{"formula": "orthorhombic LaAuOS", "sg": "Cmme", "case": "neutral argon interstitial, 32-atom cell, from the pure elements", "xc": "r2SCAN meta-GGA", "E_f [eV]": 4.21}
{"formula": "tetragonal CaY2SnN", "sg": "P4/mmm", "case": "neutral nitrogen self-interstitial, 30-atom cell, from the pure elements", "xc": "DFT (PBEsol)", "E_f [eV]": -1.47}
{"formula": "trigonal Ba3LaFe2O9", "sg": "P-3m1", "case": "neutral vacant barium site (9-fold site), 30-atom cell, from the pure elements", "xc": "WC", "remark": "doubtful: it includes the strain energy of another functional's geometry", "E_f [eV]": 7.78}
{"formula": "tetragonal Mg4GaSn3", "sg": "P4/mmm", "case": "neutral gallium antisite on the tin site (site 1 of 2), 32-atom cell, from the pure elements", "xc": "PET-MAD-S 1.6 (machine-learned potential)", "E_f [eV]": 0.01}
{"formula": "Ge6S3SeTe2", "sg": "Pm", "case": "neutral Te-on-Se antisite, 48-atom cell, from the pure elements", "xc": "HSE06 hybrid DFT", "remark": "doubtful: it includes the strain energy of another functional's geometry", "E_f [eV]": 0.54}
{"formula": "tetragonal FePd2Cu", "sg": "P4/mmm", "case": "neutral vacant palladium site, 32-atom cell, from the pure elements", "xc": "MACE-MPA-0 (machine-learned potential)", "E_f [eV]": 1.64}
{"formula": "ilmenite CoMnO3", "case": "neutral lithium interstitial, 40-atom cell, from the pure elements", "xc": "DFT (PBEsol)", "E_f [eV]": -1.49}
{"formula": "Ag6ZnGa", "sg": "P4/mmm", "case": "neutral Zn interstitial, 32-atom cell, from the pure elements", "xc": "DFT (PBEsol)", "E_f [eV]": 1.81}
{"formula": "trigonal YbCd2Sb2", "sg": "P-3m1", "case": "neutral carbon interstitial, 30-atom cell, from the pure elements", "xc": "r2SCAN meta-GGA", "E_f [eV]": 6.76}
{"formula": "trigonal TiV2MoN4", "sg": "P3m1", "case": "neutral vacant molybdenum site, 32-atom cell, from the pure elements", "xc": "DFT-LDA", "remark": "doubtful: it includes the strain energy of another functional's geometry", "E_f [eV]": 3.58}
{"formula": "monoclinic Ca2HfZrSb4", "sg": "P2/m", "case": "neutral zirconium antisite on the hafnium site, 32-atom cell, from the pure elements", "xc": "r2SCAN meta-GGA", "E_f [eV]": -0.35}
{"formula": "WMoRh2", "sg": "I4/mmm", "case": "neutral Rh vacancy, 32-atom cell, from the pure elements", "xc": "r2SCAN meta-GGA", "E_f [eV]": 3.62}
{"formula": "Cd6HgSe7", "sg": "R3m", "case": "neutral Cd vacancy (site 1 of 6), 42-atom cell, from the pure elements", "xc": "r2SCAN meta-GGA", "E_f [eV]": 3.67}
{"formula": "TaMo2Se2Te4", "sg": "P3m1", "case": "neutral Te vacancy (site 4 of 4), 36-atom cell, from the pure elements", "xc": "r²SCAN+rVV10", "E_f [eV]": 2.76}
{"formula": "rhombohedral La5Y3Sb8", "sg": "R-3m", "case": "neutral yttrium antisite on the lanthanum site (site 1 of 3), 32-atom cell, from the pure elements", "xc": "BLYP", "remark": "doubtful: it includes the strain energy of another functional's geometry", "E_f [eV]": -0.06}
{"formula": "Pd3AuTe8", "sg": "C2/m", "case": "neutral Pd vacancy (site 2 of 2), 36-atom cell, from the pure elements", "xc": "DFT-LDA", "remark": "doubtful: it includes the strain energy of another functional's geometry", "E_f [eV]": 1.69}
{"formula": "trigonal Zr6CoAs2", "sg": "P31m", "case": "neutral vacant zirconium site (13-fold site), 27-atom cell, from the pure elements", "xc": "DFT (PBEsol)", "E_f [eV]": 3.07}
{"formula": "tetragonal Zr3In2Al", "sg": "P4/mmm", "case": "neutral aluminum antisite on the zirconium site (next to 8 In and 4 Zr), 24-atom cell, from the pure elements", "xc": "DFT (PBEsol)", "E_f [eV]": 0.56}
{"formula": "tetragonal Sr2MnSi2O7", "sg": "P-421m", "case": "neutral copper interstitial, 48-atom cell, from the pure elements", "xc": "r²SCAN+rVV10", "remark": "doubtful: it includes the strain energy of another functional's geometry", "E_f [eV]": 3.12}
{"formula": "trigonal La3Rh9P2", "sg": "P-3m1", "case": "neutral rhodium antisite on the phosphorus site, 28-atom cell, from the pure elements", "xc": "r²SCAN+SOC", "remark": "doubtful: it includes the strain energy of another functional's geometry", "E_f [eV]": 4.97}
{"formula": "tetragonal Cr2FeGaN", "sg": "P4/mmm", "case": "neutral chromium antisite on the iron site, 30-atom cell, from the pure elements", "xc": "DFT (PBEsol)", "E_f [eV]": 0.08}
{"formula": "orthorhombic Sc5AlN6", "sg": "Cmmm", "case": "neutral hydrogen interstitial, 24-atom cell, from the pure elements", "xc": "r²SCAN+rVV10", "remark": "doubtful: it includes the strain energy of another functional's geometry", "E_f [eV]": 1.07}
{"formula": "monoclinic SnSi10C", "sg": "Pm", "case": "neutral silicon antisite on the tin site, 72-atom cell, from the pure elements", "xc": "HSE06 hybrid DFT", "remark": "doubtful: it includes the strain energy of another functional's geometry", "E_f [eV]": -0.51}
{"formula": "Cu6InO8Cl", "sg": "Fm-3m", "case": "neutral In interstitial, 32-atom cell, from the pure elements", "xc": "DFT (PBEsol)", "E_f [eV]": 0.02}
{"formula": "trigonal TiPt2S2Se4", "sg": "P-3m1", "case": "neutral vacant selenium site (site 2 of 2), 36-atom cell, from the pure elements", "xc": "r2SCAN meta-GGA", "remark": "doubtful: it includes the strain energy of another functional's geometry", "E_f [eV]": 1.74}
{"formula": "cubic HfCo2", "sg": "Fd-3m", "case": "neutral cobalt antisite on the hafnium site, 24-atom cell, Hf-rich", "xc": "r2SCAN meta-GGA", "remark": "doubtful: the cells may differ in a second way, such as a distortion that only some of them made, so their differences needn't come from the stated change", "E_f [eV]": -1.36}
{"formula": "monoclinic Sc6Ge2PS3", "sg": "C2/m", "case": "neutral sulfur antisite on the germanium site, 36-atom cell, from the pure elements", "xc": "HSE06 hybrid DFT", "remark": "doubtful: it includes the strain energy of another functional's geometry", "E_f [eV]": -2.34}
{"formula": "trigonal Sc3Ir2NiSn3", "sg": "P31m", "case": "neutral scandium antisite on the iridium site, 27-atom cell, from the pure elements", "xc": "BEEF-vdW", "remark": "doubtful: it includes the strain energy of another functional's geometry", "E_f [eV]": 2.31}
{"formula": "monoclinic HfZrTaSi6", "sg": "P2", "case": "neutral vacant hafnium site, 36-atom cell, from the pure elements", "xc": "HSE06 hybrid DFT", "remark": "doubtful: it includes the strain energy of another functional's geometry", "E_f [eV]": 4.72}
{"formula": "monoclinic WMo3Se5Te3", "sg": "Pm", "case": "neutral vacant molybdenum site (site 2 of 3), 24-atom cell, from the pure elements", "xc": "SCAN", "remark": "doubtful: it includes the strain energy of another functional's geometry", "E_f [eV]": 3.85}
{"formula": "rhombohedral Sc4Pd2CuGa", "sg": "R-3m", "case": "neutral copper antisite on the gallium site, 32-atom cell, from the pure elements", "xc": "DFT-LDA", "remark": "doubtful: it includes the strain energy of another functional's geometry", "E_f [eV]": 1.07}
{"formula": "orthorhombic AuCu14Al", "sg": "Amm2", "case": "neutral gold antisite on the copper site (site 2 of 7), 48-atom cell, from the pure elements", "xc": "DFT (PBEsol)", "E_f [eV]": -0.02}